{"formula": "zero-bias junction of FE Hf0.5Zr0.5O2(001) (Pca2_1) with Ta-terminated TaN(111) on both sides", "case": "8 cation planes thick, ordered alloy, rock-salt TaN strained to fit the film, abrupt single-domain model, polarization counted from cubic fluorite, with 1/2 F added for each outermost cation at its top interface", "xc": "LDA on r2SCAN+rVV10 geometries", "remark": "not checked against measurements; an electrode reconstructed", "average electron barrier of the two contacts, poled up minus poled down [eV]": -0.56, "energy asymmetry between the polar states, E(Pup) − E(P_down) [J/m²]": -0.09}
{"formula": "InGaZnO4 in a low-density amorphous state at 5.24 g/cm³", "case": "O vacancy with one H 3.9 Å away (charge 0; as H on metal; the missing O was bonded to 1 In, 2 Ga and 1 Zn; the metals nearest to the vacant site are In at 2.0 Å, Zn at 2.3 Å, Zn at 2.4 Å, In at 2.6 Å and Zn at 3.5 Å)", "xc": "HSE06 hybrid DFT", "remark": "not checked against measurements; a learned potential made the glass; it may ionize in a larger cell", "energy relative to the average of the states with one more and one fewer electron (positive means this form is never stable) [eV]": 0.94}
{"formula": "gaseous Mo(PMe3)2", "case": "name: bis(trimethylphosphine)molybdenum", "xc": "G0W0@ωB97X-D3(BJ)//ωB97X-D3(BJ)", "remark": "not checked against measurements", "ionisation energy of occupied level 7, counted from the highest, degenerate levels grouped [eV]": 10.0, "ionisation energy of occupied level 8, counted from the highest, degenerate levels grouped [eV]": 10.5, "ionisation energy of occupied level 9, counted from the highest, degenerate levels grouped [eV]": 11.9, "ionisation energy of occupied level 10, counted from the highest, degenerate levels grouped [eV]": 13.7, "ionisation energy of occupied level 11, counted from the highest, degenerate levels grouped [eV]": 14.2, "ionisation energy of occupied level 12, counted from the highest, degenerate levels grouped [eV]": 14.9}
{"formula": "wurtzite AlN", "sg": "P63mc", "case": "Pd on Al's site, charge -1, spin 1, about Cs symmetry, nucleus: Al with 4 N at 1.81 to 1.90 Å, 3.16 Å from the atom with the most spin, mean of 2 alike", "xc": "PBEsol on HSE06 geometries", "remark": "the isotropic part lacks core polarization", "²⁷Al isotropic hyperfine coupling constant [MHz]": 2.47, "b(²⁷Al) = (A∥ − A_iso)/2 [MHz]": 0.58}